Within r2SCAN+rVV10, Ti4NiZn (P4/mmm) (remark: doubtful: it includes the strain energy of another functional's geometry) is found to have an E_form of -0.25 eV per atom.

Ca4Ag2AuBi (R-3m) was studied in DFT-LDA (remark: doubtful: it includes the strain energy of another functional's geometry), where its E_form equals -0.59 eV per atom.

Within DFT (PBEsol), TaCoAl2 (P4/mmm) is found to have an E_form of -0.43 eV per atom.

W3IrPtAl3 (P3) was studied in PET-OMAD-S (machine-learned potential), where its E_form equals -0.16 eV per atom.

SrCu2SiS4 (I-42m) was studied in DFT-LDA (remark: doubtful: it includes the strain energy of another functional's geometry), where its E_form equals -1.02 eV per atom.

Ga4Al2N3AsP2 (R3) was studied in WC (remark: doubtful: it includes the strain energy of another functional's geometry), where its E_form equals -0.45 eV per atom.

Sr3AsSb (Pmmn) was studied in HSE06 hybrid DFT, where its E_form equals -1.22 eV per atom.

SrY4In5 (P4/mmm) was studied in HSE06 hybrid DFT (remark: doubtful: it includes the strain energy of another functional's geometry), where its E_form equals -0.56 eV per atom.